KBa6CaBi3Te3 [R3] was studied in r2SCAN+rVV10, where its net spin moment equals 0.00 μB/atom.
hexagonal Sr2Th3Si3C [P63/mcm] was studied in DFT (r2SCAN), where its net spin moment equals 0.00 μB/atom.
Within DFT-PBEsol, orthorhombic Tl2Cu5Te5 [Cmcm] is found to have a net spin moment of 0.00 μB/atom.
orthorhombic RbKLiAlAs2 [Pbcm] was studied in HSE06+D3, where its net spin moment equals 0.00 μB/atom.
Within r2SCAN+rVV10, rhombohedral SrCa2SnTe4 [R-3m] is found to have a net spin moment of 0.00 μB/atom.
Within DFT (r2SCAN), tetragonal Lu2Sc4WN8 [P-4m2] is found to have a net spin moment of 0.00 μB/atom.
Within rev-vdW-DF2, Cu2SeBr [R3m] is found to have a net spin moment of 0.00 μB/atom.
tetragonal La4Bi2MgO4 [I4/mmm] was studied in DFT (r2SCAN), where its net spin moment equals 0.00 μB/atom.
tetragonal ThNiAuGaAl [P4/nmm] was studied in DFT (r2SCAN), where its net spin moment equals 0.00 μB/atom.
Within DFT (r2SCAN), RhAuSn3 [P3m1] is found to have a net spin moment of 0.00 μB/atom.
cubic CoTe3 [Im-3] was studied in DFT (r2SCAN), where its net spin moment equals 0.38 μB/atom.
tetragonal DySF [P4/nmm] was studied in r2SCAN+rVV10 (remark: 4f moments left out), where its net spin moment equals 0.00 μB/atom.
Cs5HI4 [P4/m] was studied in r2SCAN+rVV10, where its net spin moment equals 0.00 μB/atom.
hexagonal Mg2BN2Br [P-6m2] was studied in DFT (r2SCAN), where its net spin moment equals 0.00 μB/atom.
Within DFT (r2SCAN), orthorhombic Gd2W3O12 [Pbcn] (remark: the magnetic order is undecided) is found to have a net spin moment of 0.00 μB/atom.
Within r2SCAN+rVV10, EuPd15Se32 [P1] (remark: the magnetic order is undecided) is found to have a net spin moment of 0.15 μB/atom.
tetragonal FeAl2Te4 [I-4] was studied in DFT (r2SCAN), where its net spin moment equals 0.00 μB/atom.
monoclinic ordered Na0.5Li0.5NbTe2 [C2/m] was studied in r2SCAN+rVV10, where its net spin moment equals 0.00 μB/atom.
Within DFT (r2SCAN), WMoCo2B2 [Pmn21] is found to have a net spin moment of 0.00 μB/atom.
Within r2SCAN+U, tetragonal BaFeO2 [P42/mmc] is found to have a net spin moment of 0.00 μB/atom.
orthorhombic LuYAl2O6 [Pmc21] was studied in DFT (r2SCAN), where its net spin moment equals 0.00 μB/atom.
Within r2SCAN+rVV10, monoclinic TlSbSe2 [C2/m] is found to have a net spin moment of 0.00 μB/atom.
Within hybrid DFT (HSE06), monoclinic Ba2Sr2SnTe5 [C2] is found to have a net spin moment of 0.00 μB/atom.
rhombohedral Ta4S9 [R3m] was studied in r2SCAN+rVV10, where its net spin moment equals 0.00 μB/atom.
orthorhombic Cs6K3Al3H4F14 [Immm] was studied in DFT (r2SCAN), where its net spin moment equals 0.00 μB/atom.
Within DFT (r2SCAN), MnNi8Zn3N3 [P4/mmm] is found to have a net spin moment of 0.00 μB/atom.
tetragonal VW2Mo2 [I4/mmm] was studied in DFT (r2SCAN), where its net spin moment equals 0.00 μB/atom.
Within r2SCAN+rVV10, HgFe2O4 [Fd-3m] is found to have a net spin moment of 0.00 μB/atom.
Within DFT (r2SCAN), orthorhombic Pa2Ni9P [Pmmm] is found to have a net spin moment of 0.00 μB/atom.
Within DFT (r2SCAN), Mg6Cu16Si7-type Zr6Ni16Ge7 is found to have a net spin moment of 0.00 μB/atom.
Within r2SCAN+rVV10, EuSb11As12Te35I [Cm] (remark: the magnetic order is undecided) is found to have a net spin moment of 0.12 μB/atom.
Within DFT (r2SCAN), tetragonal ZrCu2Si2 [I4/mmm] is found to have a net spin moment of 0.00 μB/atom.